Simulation summary

## alpha-GaN, K substitutional on Ga (KGa), charge -1, spin 1/2, about Cs symmetry, nucleus: Ga with 4 N at 1.94 to 1.98 Å, 4.95 Å from the atom with the most spin
hybrid DFT (HSE06) results
nuclear quadrupole coupling constant (NQCC) of gallium-69: 4.57 MHz
EFG asymmetry parameter η: 0.41
atomic spin population (Voronoi partitioning): 0.000 electrons